DFT results

At the ωB97X-D3(BJ) level, gaseous PH(NH2) (name: amidohydridophosphorus) (remark: a structure keeps a stray imaginary mode) shows a distance from central P to ligand H of 1.419 Å, a P–N distance of 1.690 Å and a ∠H–P–N of 95 degrees.
According to r2SCAN with HSE06 band edges, Ru$_\text{Nb}$ in B-niobium pentoxide (dopant-favourable growth limit, (Δμ_Ru, Δμ_Nb) = (-1.39, -7.36) eV with respect to the elements) (remark: not checked against measurements) has an E$_f$(q = +3, E$_F$ = E$_{VBM}$) of -2.63 eV, an E$_f$(q = +2, E$_F$ = E$_{VBM}$) of -1.67 eV, an E$_f$(q = +1, E$_F$ = E$_{VBM}$) of -0.49 eV, an E$_f$(q = 0, E$_F$ = E$_{VBM}$) of 1.03 eV, an E$_f$(q = -1, E$_F$ = E$_{VBM}$) of 3.68 eV and an E$_f$(q = -2, E$_F$ = E$_{VBM}$) of 6.76 eV.
According to r2SCAN+rVV10, CoCp(CO)2 adsorbed on bare Ti(0001) (intact molecule, surface coverage 0.84 nm^-2) (remark: partly dissociated, with a bond stretched by over 18%; may include a change of the slab's magnetic state; the slab's magnetism is unchecked; the slab's magnetism is probably much exaggerated) has a work function shift upon adsorption of -0.43 eV and an absolute Hirshfeld spin moment of the adsorbate of 0.25 μB.
According to r2SCAN+rVV10, a C atom (in C9H24HfN3; bonded to 3 H and C; one of 3 alike) of the adsorbed product of the step Si-H* + Hf(NEtMe)4 → Si-Hf(NEtMe)3* + HNEtMe on Si$_{0.5}$Ge$_{0.5}$(100)(2×1) surface with one hydrogen atom bonded to each end of every dimer (surface concentration Γ = 0.82 nm⁻²) (remark: one random arrangement of the alloy; the product may have lower forms) has a bond distance R(C–H) of 1.09 Å, an interatomic distance between bonded C atoms of 1.53 Å and a height along the surface normal, measured from the adsorbate-free slab's topmost heavy atom of 4.3 Å.
According to LAK on r2SCAN geometries, an O atom (bonded to 2 In and 1 Zn at 1.92 to 2.04 Å) in amorphous In-Ga-Zn oxide (In:Ga:Zn = 4:1:1) (defect-free, quenched sample 2) (remark: such values missed their lab check; a learned potential made the glass) has a ¹⁷O quadrupole coupling constant (C_Q) of 4.37 MHz.
According to ωB97M-V//ωB97X-D3(BJ), gaseous Mo(C6H6)(CO)2 (name: (benzene)dicarbonylmolybdenum) has a Mo 4d component of the MO emptied upon vertical ionization of 74 %, a C 2p component of the MO emptied upon vertical ionization of 12 %, an O 2p component of the MO emptied upon vertical ionization of 10 % and an RMS radius of the orbital vacated by vertical ionization of 1.7 Å.
At the HSE06 level, an O vacancy near the interface of amorphous Al2O3 on amorphous InGa3Zn2O8 (2.0 Å into the amorphous Al2O3 from interface 1) (remark: one site in one model; shallow levels aren't counted; includes a wider rearrangement of the stack; a lower structure may be missing) shows an equilibrium charge state over the entire bandgap of amorphous InGa$_3$Zn$_2$O$_8$ of 2 e.
According to harmonic transition-state theory on r2SCAN+rVV10//rev-vdW-DF2, CCC* dissociation into C2* and C* on the Al/Ni-terminated NiAl(110) surface (remark: the same calculation in rev-vdW-DF2 missed its lab check on barriers) has a log10(k$_f$/s⁻¹) at 200 °C of 1.4, a log10(k$_f$/s⁻¹) at 300 °C of 3.4, a log10(k$_f$/s⁻¹) at 400 °C of 4.8 and a log10 of the reverse rate constant in s⁻¹ at 300 °C, per site at unit coverages of -1.1.
At the r2SCAN level, a Zn atom (neighbours O at 2.00, 2.06, 2.06, 2.12, 2.17 and 2.32 Å; nearest metal Zn at 2.95 Å; 3.95 Å from the defect) at interstitial H (charge 0; as H on metal; nearest metals Zn at 1.7 Å, In at 2.2 Å, Zn at 2.4 Å, Zn at 2.6 Å and Zn at 3.2 Å) in amorphous indium gallium zinc oxide with an atomic ratio of In:Ga:Zn = 1:1:2 (remark: a learned potential made the glass; the structure isn't a minimum in HSE06; the isotropic part lacks core polarization; this form is never the stable one in HSE06) shows a zinc-67 isotropic hyperfine constant of -1.1 MHz, a ⁶⁷Zn hyperfine tensor eigenvalue closest to zero of 1.6 MHz, a zinc-67 principal hyperfine parameter A of intermediate magnitude of -2.3 MHz and a largest-magnitude ⁶⁷Zn A-tensor principal component of -2.7 MHz.
According to r2SCAN+rVV10, the reaction Si-O + H2O → Si-OH + H-O of one molecule with one Si-O bond in amorphous SiOₓ with x = 1.5 (modelled as Si44O66) (at one 1.64 Å bond picked for a low transition state, with the attacked Si bonded to 3 O and 1 Si, and the leaving O to 2 Si at an angle of 141° to the bond, at the transition state) (remark: the glass is a bond-switching model) has a net charge on the attacked Si by Bader partitioning of 2.54 e, a Bader charge on the leaving O atom of -1.55 e, a net Bader charge on the reacting molecule's O of -1.40 e and a Bader charge q(H) of the transferred atom of 0.65 e.
At the r2SCAN+rVV10 level, Mo(CO)6 adsorbed on the clean Ir(111) surface (molecular adsorbate, areal density 0.98 nm⁻²) (remark: at best metastable, as a reacted form is lower in r2SCAN+rVV10) shows an E$_{def}$(surface) of 0.97 eV, a deformation energy of the adsorbate of 2.93 eV, an interaction energy between the deformed adsorbate and the deformed surface of -7.30 eV and a nonlocal correlation contribution to the adsorption energy (dispersion) of -0.99 eV.
At the HSE06 level, Ag$_\text{Ga}$ in InGaZnO$_4$ (IGZO) (P2/m) (Ga and Zn ordered in rows, charge +1, spin 1/2, about Cs symmetry, nucleus: In with 6 O at 2.13 to 2.23 Å, 4.86 Å from the atom with the most spin, mean of 2 alike) (remark: the isotropic part lacks core polarization) shows an isotropic hyperfine coupling constant a$_{iso}$ for ¹¹⁵In of -3.62 MHz and a ¹¹⁵In dipolar hyperfine coupling T (A∥ = A$_{iso}$ + 2T) of 0.29 MHz.
At the r2SCAN+rVV10 level, the reaction MoO2Cl2 → MoO2Cl* + Cl* at a full inhibitor layer of aniline (bound by aniline → C6H6N* + ½ H2; 2.6 per nm²) on bare Mo(110) (1.54 nm² cell) (remark: not checked against measurements; the top may be a constrained point on the way into the layer) shows an apparent barrier (transition state vs. separated reactants) of -0.21 eV.
According to r2SCAN, an O atom (bonded to 2 In and 2 Zn at 1.97 to 2.19 Å) in amorphous indium gallium zinc oxide with an atomic ratio of In:Ga:Zn = 2:1:2 (quenched sample no. 1, free of defects) (remark: such values missed their lab check; a learned potential made the glass) has a ¹⁷O quadrupole coupling constant (C_Q) of -2.09 MHz and a quadrupolar asymmetry parameter η$_Q$ of 0.10.
According to r2SCAN+rVV10, a free-standing (100) film of 6 cation layers cut from antipolar orthorhombic (Pbca) HfO2 (indexed on a 10.0 × 5.2 × 5.0 Å cell, with 2 H2O taken up on each face per 26 Å² cell) (remark: not checked against measurements) has a deviation of the cation interplanar spacing d_1,2 from its bulk value (planes indexed from the surface, averaged over the two film surfaces) of -0.1 %, a deviation of the cation interplanar spacing d_2,3 from its bulk value (planes indexed from the surface, averaged over the two film surfaces) of -0.1 % and a deviation of the cation interplanar spacing d_3,4 from its bulk value (planes indexed from the surface, averaged over the two film surfaces) of 0.1 %.
At the r2SCAN level, an H atom (neighbours In at 1.78 Å (which has 5 O), In at 1.98 Å (5 O); nearest O at 2.61 and 2.65 Å) at interstitial H (charge -1; as H on metal; nearest metals In at 1.8 Å, In at 2.0 Å, Ga at 3.2 Å, In at 3.3 Å and Zn at 3.5 Å) in amorphous indium gallium zinc oxide with an atomic ratio of In:Ga:Zn = 10:1:1 (remark: such values missed their lab check, which had only other elements; a learned potential made the glass; usually not the lowest form at this charge) shows a ²H QCC (C_Q) of 0.070 MHz and a quadrupolar asymmetry parameter η$_Q$ of 0.19.